Calculated properties

rhombohedral HfNb<sub>2</sub>Si<sub>2</sub>C<sub>5</sub> (space group R3m) (-4.5% biaxial strain parallel to (0001), zero out-of-plane strain) was studied in DFT (r2SCAN), where its mean nearest-neighbour distance equals 1.925 Å, its smallest first-neighbour distance of carbon equals 1.819 Å and its longest C–neighbour distance in the first coordination sphere equals 2.165 Å.
Within DFT-PBEsol, monoclinic BaEu<sub>2</sub>Cu<sub>6</sub>Al<sub>3</sub> (space group C2/m) (+3.6% biaxial strain parallel to (010), zero out-of-plane strain) is found to have a mean nearest-neighbour distance of 2.619 Å, a smallest first-neighbour distance of copper of 2.485 Å and a longest Cu–neighbour distance in the first coordination sphere of 2.710 Å.
Within r2SCAN+D3(BJ), hexagonal WV<sub>2</sub>S<sub>4</sub>Se<sub>2</sub> (space group P-6m2) (keeping the WTa<sub>2</sub>S<sub>4</sub>Se<sub>2</sub> lattice) is found to have a mean nearest-neighbour distance of 2.444 Å and an average of the 6 shortest interatomic distances from the V site of 2.400 Å.
Within DFT (r2SCAN), SrCuO2 (space group Cmcm) (+2% uniaxial strain along [010], other dimensions held) is found to have a mean nearest-neighbour distance of 2.114 Å, a smallest first-neighbour distance of oxygen of 1.944 Å and a longest O–neighbour distance in the first coordination sphere of 1.968 Å.